First-principles data

According to ωB97M-V//ωB97X-D3(BJ), gaseous Ru(C2H4)(CO)4 (name: tetracarbonyl(ethylene)ruthenium) (remark: not checked against measurements) has an AEA to a weakly bound anionic complex of fragments of 0.56 eV and a VDE (anion optimizes to a loose complex of fragments) of 2.39 eV.

At the PBEsol ΔSCF on r2SCAN+rVV10 geometries level, a Cl atom (bonded to Si of the surface) of reacted HCl (split into Cl (on Si) and H (on Si)) on (2×2) adatom and rest-atom reconstruction of bare Si(111) (areal coverage of 0.65 per square nanometer) (remark: not checked against measurements; the real surface's full reconstruction is left out; other products may be lower) shows a ΔBE(Cl 2p3/2) vs. Cl bonded to H in HCl(g) of -3.64 eV.

According to r2SCAN+rVV10, the reaction Zn-O + NH3 → Zn-NH2 + H-O of one molecule with one Zn-O bond in ZnSnO3 in non-crystalline form (at one 1.92 Å bond picked for a low transition state, with the attacked Zn bonded to 4 O, and the leaving O to 2 Zn and 1 Sn at angles of 123° and 125° to the bond, with the molecule beside it, before it reacts) (remark: a learned potential made the glass; other bonds change too) has a Zn···O separation of the attacked centre and the leaving atom of 1.96 Å, a Zn···N separation of the attacked centre and the guest molecule's N of 2.83 Å, a r(N_mol···H_transferred) of 1.03 Å and a distance between the leaving O and the transferred H of 1.66 Å.

At the r2SCAN+rVV10 level, an interstitial nickel atom in ZB AsIn shows a QTAIM charge of the Ni atom with the defect in the +1 charge state of 0.14 e.

At the harmonic transition-state theory on optB88-vdW//rev-vdW-DF2 level, the reaction SiH4* → SiH3* + H* on Si-terminated tetragonal MoSi2(112) precovered with 8.1 Cl per nm² (1.24 nm² cell) (remark: the same calculation in rev-vdW-DF2 missed its lab check on clean surfaces' barriers; the layer has a lower arrangement that the search missed; the surface itself rearranges; the layer rearranges into a higher form than its reference, and a lower one may exist; may include a further rebuilding of the surface; a lower path, on which other bonds change too, may exist) shows a log10 of the probability of reaction per impinging gas molecule at 300 °C, provided the layer does not block it of -13.0.

At the r2SCAN+rVV10 level, an O vacancy plus H close to the interface between amorphous HfO2 and a MoS2 monolayer (depth in a-HfO2 = 1.1 Å, relative to interface 1) (remark: one site in one model; the defect moves or rebonds away from this site; a lower structure may be missing; the passivant doesn't stay bonded at the defect; includes a wider rearrangement of the stack; not checked against measurements) shows a binding energy (positive if bound) relative to interstitial H 5.4 Å into the amorphous HfO2 (Fermi level at the VBM of monolayer MoS2) of -0.26 eV, a binding energy (positive if bound) relative to interstitial H 5.4 Å into the amorphous HfO2 (Fermi level at mid-gap of monolayer MoS2) of -0.26 eV and a binding energy (positive if bound) relative to interstitial H 5.4 Å into the amorphous HfO2 (Fermi level at the CBM of monolayer MoS2) of -0.26 eV.

At the LAK on r2SCAN geometries level, a Ga atom (bonded to 4 O; 3.17 Å from the defect) at interstitial H (charge -1; as H on metal; nearest metals Ga at 1.6 Å, In at 2.5 Å, In at 2.8 Å, In at 3.0 Å and Ga at 3.2 Å) in amorphous ternary oxide containing indium and gallium in a mole ratio of 2 to 1 (remark: such values missed their lab check; a learned potential made the glass; usually not the lowest form at this charge) shows a ⁷¹Ga C_Q of 27.0 MHz.

According to HSE06, a molybdenum-on-tin substitution in tetragonal rutile O2Sn (charge +1, spin 1/2, about D2h symmetry, nucleus: O with 3 Sn at 2.06 to 2.07 Å, 4.97 Å from the atom with the most spin, mean of 4 alike) has a principal component of A(¹⁷O) with the smallest absolute value of -0.21 MHz, a ¹⁷O A-tensor eigenvalue of intermediate magnitude of -0.26 MHz, a ¹⁷O A-tensor eigenvalue of largest magnitude of -0.96 MHz and an A_iso^core(¹⁷O) of 0.10 MHz.